Simulation summary

Formula & Space group & Theory & Result \\
\hline
silver neptunium oxide (AgNpO₄) & P2₁/c, #14 & r2SCAN & average QTAIM charge of Ag 0.85 e; average QTAIM charge of Np 2.94 e; average QTAIM charge of O -0.95 e \\
Y2C2Se & C2/c & r2SCAN & average QTAIM charge of Y 1.88 e; average QTAIM charge of C -1.15 e; average QTAIM charge of Se -1.46 e \\
Fe-In-Sn compound Fe₃InSn₅ & P6/mmm, #191 & r2SCAN & average QTAIM charge of Fe -0.02 e; average QTAIM charge of In 0.36 e; average QTAIM charge of Sn -0.06 e \\
calcium lanthanum germanide (CaLaGe₂) & Amm2, #38 & r2SCAN & average QTAIM charge of Ca 1.33 e; average QTAIM charge of La 1.28 e; average QTAIM charge of Ge -1.31 e \\
yttrium rhodium tin arsenide (Y₃Rh₉Sn₃As₂) & P6̄2m, #189 & r2SCAN & average QTAIM charge of Y 1.75 e; average QTAIM charge of Rh -0.69 e; average QTAIM charge of Sn 0.49 e; average QTAIM charge of As -0.25 e \\
rubidium osmium vanadium oxide (RbOsV₂O₈) & C2/m, #12 & r2SCAN & average QTAIM charge of Rb 0.91 e; average QTAIM charge of Os 2.54 e; average QTAIM charge of V 2.25 e; average QTAIM charge of O -1.00 e \\
La-Au-Zn compound La₂Au₅Zn₅ & Pmmm, #47 & r2SCAN & average QTAIM charge of La 1.60 e; average QTAIM charge of Au -0.80 e; average QTAIM charge of Zn 0.16 e \\
GdCu4Al8 & I4/mmm & r2SCAN & average QTAIM charge of Gd 1.28 e; average QTAIM charge of Cu -1.46 e; average QTAIM charge of Al 0.57 e \\
BaLaRuIn2 & P4/mmm & r2SCAN & average QTAIM charge of Ba 1.01 e; average QTAIM charge of La 1.13 e; average QTAIM charge of Ru -1.09 e; average QTAIM charge of In -0.53 e \\
Ca-Au compound Ca₅Au₄ & P2₁/c, #14 & r2SCAN & average QTAIM charge of Ca 1.37 e; average QTAIM charge of Au -1.72 e \\
erbium rhodium silicide (Er₂Rh₃Si) & R3̄m, #166 & r2SCAN & average QTAIM charge of Er 1.51 e; average QTAIM charge of Rh -1.06 e; average QTAIM charge of Si 0.16 e \\
Ca-Pd compound CaPd & Pnma, #62 & r2SCAN & average QTAIM charge of Ca 1.34 e; average QTAIM charge of Pd -1.34 e \\
cadmium beryllium sulfide (CdBeS₂) & Pmc2₁, #26 & r2SCAN & average QTAIM charge of Cd 0.93 e; average QTAIM charge of Be 1.68 e; average QTAIM charge of S -1.30 e \\
cesium rubidium vanadium fluoride (Cs₂RbVF₆) & R3̄m, #166 & r²SCAN+U & average QTAIM charge of Cs 0.92 e; average QTAIM charge of Rb 0.90 e; average QTAIM charge of V 2.11 e; average QTAIM charge of F -0.81 e \\
C₁₁H₁₃BrO₂Se & Cc, #9 & r²SCAN+rVV10 & average QTAIM charge of C 0.14 e; average QTAIM charge of H 0.06 e; average QTAIM charge of O -1.16 e; average QTAIM charge of Se 0.19 e; average QTAIM charge of Br -0.22 e \\
FePd5Cu2 & Fmm2 & r2SCAN & average QTAIM charge of Fe 0.81 e; average QTAIM charge of Pd -0.26 e; average QTAIM charge of Cu 0.24 e \\